First-principles data

* OH-terminated α-cristobalite SiO2(101) with 4.9 single Si-OH groups per nm², loss peak (mostly the O-H stretch of weakly hydrogen-bonded OH bonded to Si) in the infrared difference spectrum (after less before, reacting groups only, field normal to the surface, 20 cm-1 line width) of the step O-Ru(C5H5)* + H2O + H2O → O-Ru(OH)* + CpH + H2O (earlier: RuCp2 binds at O-H and loses Cp as CpH), lateral cell size 1.6 nm²: r2SCAN+rVV10 (remark: such values missed their lab check in r2SCAN+rVV10; the product may have lower forms) harmonic frequency 3683 cm⁻¹
* TaCl5 adsorbed at a hydroxylated β-Ga2O3(010) surface with 5.8 singly coordinated and 5.8 bridging OH per nm², coverage 0.73 × 10¹⁴ cm⁻², molecular state: r2SCAN+rVV10 (remark: a bond of the surface opens) deformation energy of the surface 2.77 eV, adsorbate distortion energy 1.46 eV, interaction energy (E_int) of the distorted fragments, adsorbate and surface -6.48 eV, dispersion component of the adsorption energy from the nonlocal correlation functional -0.54 eV, change in zero-point energy upon adsorption 0.02 eV, maximum harmonic frequency of the adsorbate 380 cm⁻¹
* silicon vacancy (V_Si) near the interface of SiO2 with (110)-oriented Si0.75Ge0.25 coherently strained to silicon, 8.5 Å into Si0.75Ge0.25 from interface 2, local environment 1 Ge + 3 Si: r2SCAN (remark: one site in one model; one charge is only metastable; a nearby site is lower; a lower state of another sort isn't counted; the same calculation in HSE06 missed its lab check) (+1/0) charge transition level above the VBM of Si0.75Ge0.25 -0.35 eV, (-1/-2) charge transition level above the VBM of Si0.75Ge0.25 0.68 eV
* regular Si-N bond near the interface of Si4O5N2 on Si(001), 0.9 Å into the Si from interface 1, total charge 0, reaction: Si-N + H2O → Si-OH + H-N: RPBE (remark: one path at one site in one model; an end point may not be fully relaxed; not checked against measurements) relative energy of the initial state (zero: separated neutral site and H2O gas molecule) -0.01 eV, saddle-point energy relative to the neutral site and H2O at infinite separation 4.09 eV, final-state energy relative to the isolated neutral site and gas-phase H2O 1.94 eV
* TaN [P-6m2], WC-type phase, under pure shear stress on (11-20) along [0001]: PBEsol true stress in shear at 1.4% strain 3.56 GPa, true stress in shear at 3.5% strain 8.82 GPa, true stress in shear at 7% strain 17.1 GPa, true stress in shear at 10.5% strain 24.4 GPa, true stress in shear at 14% strain 30.1 GPa
* reaction Ir(C2H4)2(Cp)* + O* → Ir(cyclo[CCHCHCHCH])(C2H4)2* + OH* on Ir(211): rev-vdW-DF2 (remark: this method missed its lab check; an adsorbate's ring lies on the surface, and has nearly left its metal; the barrier may be too low, as DFT didn't follow the whole path; the barrier may be far too high, as the path may not begin at the reactant's lowest pose) Ea relative to separately adsorbed reactants 2.03 eV
* alpha-quartz GeO2, Ge-site Y next to Ge-site Al, most stable configuration of each charge state: DD-r2SCAN (remark: the supercell may bias an open shell's anisotropy; not checked against measurements) change in formation energy per unit tensile biaxial strain in the (001) plane for charge state -1 with the Fermi level at the valence band maximum -94 meV/%, strain sensitivity of the defect formation energy under [100] uniaxial tensile stress, signed minimum over orientations (q = -1, Fermi level at VBM) -68 meV/%, upper limit over orientations of the formation energy vs. tensile strain slope, uniaxial stress along [100], charge -1, Fermi energy at the valence band edge 1 meV/%
* In-Ga-Zn oxide (amorphous, 4:1:1 metal atomic ratio), In atom (bonded to 7 O at 2.10 to 2.62 Å), defect-free quenched configuration #6: HSE06 on r2SCAN geometries (remark: such values missed their lab check, which had only other elements; a learned potential made the glass) ¹¹⁵In C_Q 191 MHz
* H loss from adsorbed Si2H6 to give SiH3SiH2* and H* on the Co/Si termination of CoSi(100) in the presence of preadsorbed Si (13.7 atoms nm⁻²), simulation cell of 1.17 nm² in the surface plane: RPBE//rev-vdW-DF2 reverse activation barrier from the separately adsorbed products 1.84 eV, transition-state energy relative to the gas-phase reactant 0.79 eV
* F_1 on clean NiAl(110): transition-state theory on RPBE with r2SCAN+rVV10's prefactor (remark: the same calculation in r2SCAN+rVV10 missed its lab check on barriers; only a scale, as the barrier is under 3 kT) hopping rate per path in the easiest direction at 400 °C 1.3e+11 s⁻¹
* Tl-doped 3C-SiC (F-43m, 7.6×10²⁰ cm⁻³, 1.56% of C sites substituted), periodic charge-neutral doping, pristine r2SCAN lattice constants, SOC not included: LAK on r2SCAN geometries (remark: not checked against measurements) total magnetization per dopant atom 1.01 μB, on-site magnetic moment of thallium 0.24 μB, magnetic moment μNN on the neighbors of Tl 0.18 μB
* first transition state in the aqueous cleavage of the Si-F bond of Si(OH)3-F by water, 2 further explicit waters, in pure water, associative path; at this point: Si-O forms: ωB97M-V/SMD//B3LYP-D4 WBI of the Si–F bond to the leaving group 0.56, net atomic charge of the silicon centre from intrinsic atomic orbitals 1.96 e, net atomic charge of the leaving F from IAO population analysis -0.62 e, WBI(Si–O, forming) 0.22